* ordered InAs0.25P0.75 (space group P-43m), interstitial sulfur atom: the study of a defect (r2SCAN+rVV10, against HSE06's band edges) E_f(defect) at E_F = (E_V + E_C)/2 for the most favorable chemical potentials 2.16 eV, interstitial formation energy at mid-gap (elemental reference) 1.34 eV
* Bi2LaLi (space group P4/nmm): DFT-r2SCAN net spin moment 0.00 μ_B/atom
* thortveitite-type O7Si2Y2: DFT-r2SCAN density ρ 4.01 g/cm3, signed distance to the hull of all other phases (positive above) -23 meV atom⁻¹, cohesive energy 6.91 eV/atom [expt.: density 4.02 g/cm³ (β, theoretical (X-ray) density)]
* Y3NiPt (space group P21/m), (001) surface, no spin: DFT-r2SCAN E_surf 1.06 J/m²
* Ge4NdNi6 (space group P-6m2), interstitial magnesium atom: DFT-r2SCAN (remark: with one Ni atom pushed out of its site, with the framework broken) binding energy of a single interstitial Mg atom -2.42 eV
* Al3Cr4Mg4S16Sb (space group P2/m), (10-2) surface: DFT-r2SCAN E_surf 0.85 J/m²
* ordered Hf0.5Zr13.5Te13 (space group Amm2), (100) surface: DFT-r2SCAN E_surf 1.32 J/m²
* Si6Ta3V7 (space group P-62m): DFT-PBEsol shear elastic modulus 93 GPa, Young's modulus E 243 GPa
* AgKS3Zr (space group P21/m): DFT-r2SCAN net spin moment 0.00 μ_B/atom
* F48Mn23Sr (space group P1): r2SCAN+U volume 13.1 Å³ per atom
* FeRh3Sb8 (space group P2/m): DFT-r2SCAN density ρ 8.35 g/cm3, signed distance to the hull of all other phases (positive above) 79 meV atom⁻¹, cohesive energy 3.79 eV/atom, electronic density of states at the Fermi level N(E_F) 0.23 per eV per atom
* HfN6Ti4 (space group Cmcm): DFT-r2SCAN net spin moment 0.00 μ_B/atom
* YIrSi (space group Pnma): DFT-r2SCAN heat of formation -1.14 eV/atom
* Cu2Ga2STe3 (space group C2): DFT-HSE06 valence band complexity factor N_v*K* from HSE06 1.1, m_h* in the lightest direction (HSE06) 0.42 m_0, HSE06-calculated hole mass m_h along the highest-mass direction 0.66 m_0, min[E_VB1(k) − E_VB2(k)] for the top two valence bands near the VBM (HSE06) 0.02 eV, assured N_v*K* for holes (HSE06) 1.1, assured hole density-of-states effective mass (HSE06) 0.54 m_0
* B20 MnSi (space group P213): DFT-r2SCAN net spin moment 1.01 μ_B/atom [expt.: saturation moment per atom 0.2 μB (magnetization measurement)]
* AsBa24Nb15O64 (space group R3m), without spin polarization: DFT-r2SCAN density ρ 5.34 g/cm3, cohesive energy 6.29 eV/atom
* Ba3La2Nb2O15Ti2 (space group P321), without spin polarization: DFT-r2SCAN density ρ 6.22 g/cm3, cohesive energy 6.67 eV/atom
* Si3Ti3V2 (space group P63/mcm): DFT-r2SCAN density ρ 4.79 g/cm3, signed distance to the hull of all other phases (positive above) -27 meV atom⁻¹, electronic density of states at the Fermi level N(E_F) 0.44 per eV per atom
* Ga2GeTe (space group I-42d): r2SCAN+rVV10, without spin-orbit coupling, averaged at 300 K, over all directions direction-averaged hole mass 0.31 m_0
* N7Y8 (space group Fm-3m), neutral nitrogen vacancy, at the N-rich extreme: DFT-r2SCAN energy of formation 4.13 eV
* Ir2Ni3 (space group R-3m), (01-18) surface: DFT-r2SCAN work function φ 4.91 eV
* InPd5Se2 (space group I4/mmm): r2SCAN+rVV10 heat of formation -0.42 eV/atom
* Cd3Se4TeZn2 (space group Cm): r2SCAN+rVV10 heat of formation -0.70 eV/atom
* D023 HfAl3 (space group I4/mmm), (114) surface: DFT-r2SCAN r2SCAN energy change on adsorption of CH4 without dissociation -0.18 eV
* O5Y2Zr (space group C2/c): DD-RSH-CAM with spin-orbit coupling calculated DD-RSH-CAM direct–fundamental gap difference E_g,dir − E_g 0.00 eV
* fergusonite NbO4Y (space group C2/c), (010) surface: DFT-r2SCAN adsorption energy E_ads of H2O on a surface metal or metalloid cation -1.02 eV, adsorption energy E_ads of NH3 on a surface metal or metalloid cation -0.96 eV, ΔΔE_ads(H2O − NH3) at a metal/metalloid ion site -0.06 eV
* Fe13Ge2 (space group C2/m), (201) surface: DFT-r2SCAN work function φ 4.08 eV
* Fe5Ga3 (space group Cmmm), (221) surface: RPBE RPBE ΔE_ads(*N) -0.23 eV
* Si4V3Zr2 (space group P21/c), (10-2) surface: DFT-r2SCAN work function φ 3.52 eV
* AsHf2Te2 (space group R-3m): r2SCAN+rVV10, quasi-harmonic to first order c-axis CTE at 300 K (r2SCAN) 10.0 ppm/K
* MnP-type GePd (space group Pnma), (111) surface: RPBE work function φ 4.43 eV
* BaPt5Si2 (space group Immm), (110) surface: DFT-r2SCAN (remark: perhaps lowered by a distortion) E_surf 0.96 J/m²